scheelite-type BaWO4 (I41/a), Cl on O's site | r²SCAN with HSE06 band edges | donor level (+/0) above E_v 4.00 eV | donor ionization energy (+/0) 2.32 eV | acceptor ionization energy (0/−) 5.33 eV | acceptor level (0/−) below E_c 0.98 eV
ordered Mg0.5Cd0.5Se (#115), interstitial Se | r²SCAN+rVV10 with HSE06 band edges | donor level (+/0) above E_v 0.43 eV | donor ionization energy (+/0) 2.06 eV
B2AsP (#115), P-site vacancy | r²SCAN with HSE06 band edges (remark: further charges may be stable) | double acceptor level (−/2−) above E_v 1.23 eV | double acceptor level (−/2−) below E_c 0.58 eV
caesium hexafluorobismuthate (#148), interstitial F | r²SCAN with HSE06 band edges | donor level (+/0) above E_v 1.46 eV | donor ionization energy (+/0) 3.93 eV | acceptor ionization energy (0/−) 3.23 eV | acceptor level (0/−) below E_c 2.17 eV
tungstenite (tungsten(IV) sulfide) (#194), W-site vacancy adjacent to a Nb-on-W substitution | r²SCAN | double acceptor level (−/2−) above E_v 0.52 eV
Mg2CdO3 (magnesium cadmium oxide) (#164), Mg-site vacancy | r²SCAN with HSE06 band edges | double acceptor level (−/2−) above E_v 1.63 eV | double acceptor level (−/2−) below E_c 2.02 eV
BaSbO2Cl (Cmcm), O on Cl's site | r²SCAN with HSE06 band edges (remark: further charges may be stable) | transition level (+/−) above E_v 1.68 eV | transition level (+/−) below E_c 2.30 eV
monoclinic hafnium dioxide (#14), Si-on-Hf substitution adjacent to an In-on-Hf substitution | HSE06 (remark: some electrons of In_Hf–Si_Hf(-2) may be the host's own) | double acceptor level (−/2−) above E_v 4.90 eV | double acceptor level (−/2−) below E_c 0.79 eV
alpha-zinc aluminum sulfide, antisite Zn on the Al sublattice | HSE06 (remark: further charges may be stable) | acceptor ionization energy (0/−) 0.55 eV | acceptor level (0/−) below E_c 2.88 eV
M-type holmium orthotantalate, W-on-Ta substitution | DD-RSH-CAM (remark: 4f levels left out) | donor level (+/0) above E_v 4.22 eV | donor ionization energy (+/0) 2.76 eV | acceptor ionization energy (0/−) 5.05 eV | acceptor level (0/−) below E_c 1.93 eV | transition level (−/3−) above E_v 6.44 eV | transition level (−/3−) below E_c 0.54 eV
orthorhombic lanthanum scandium oxide, interstitial O | r²SCAN with HSE06 band edges | donor level (+/0) above E_v 0.79 eV | donor ionization energy (+/0) 5.06 eV | transition level (0/2−) above E_v 2.44 eV | transition level (0/2−) below E_c 3.41 eV
ordered Mg0.75Hg0.25S (#31), antisite Hg on the S sublattice, at (0, 0.84, 0.11), Wyckoff 2a | r²SCAN with HSE06 band edges (remark: further charges may be stable) | transition level (2+/0) above E_v 1.93 eV | transition level (2+/0) below E_c 1.29 eV | transition level (0/2−) above E_v 3.07 eV | transition level (0/2−) below E_c 0.15 eV